KAlSi3O8 (P-1): theory against experiment

Density: calculated: DFT-r2SCAN 2.54 g/cm³; DFT-HSE06 2.51 g/cm³; r2SCAN0 2.58 g/cm³; DFT-PBEsol 2.53 g/cm³ | lab: 2.6 g/cm³ (microcline, printed as specific gravity); 2.56 g/cm³ (microcline, single crystal, 298 K)
Formation energy: calculated: r2SCAN0 -3.115 eV/atom; DFT-HSE06 -2.936 eV/atom; DFT-PBEsol -2.861 eV/atom; DFT-r2SCAN -3.047 eV/atom | lab: -3968.1 kJ/mol, or -3.1636 eV/atom (formation enthalpy, microcline, 298 K); -3971.4 kJ/mol, or -3.1662 eV/atom (formation enthalpy, maximum microcline, 298.15 K)
Longitudinal speed of sound: calculated: r2SCAN, from the elastic constants 6.44 km/s; DFT-r2SCAN 6.44 km/s | lab: 5.7 km/s (microcline, mean value for mineral); 6000 m/s, or 6 km/s (microcline, isotropic average, natural mineral)
Shear modulus: calculated: DFT-PBEsol 28 GPa; DFT-r2SCAN 31 GPa | lab: 28.1 GPa (microcline, single crystal, 298 K)
Static dielectric constant: calculated: DFT-r2SCAN 5.16 | lab: 5.6 (microcline)
Debye temperature: calculated: DFT-r2SCAN 480 K; r2SCAN, from the elastic constants 457 K | lab: 551 K (microcline, from elastic constants)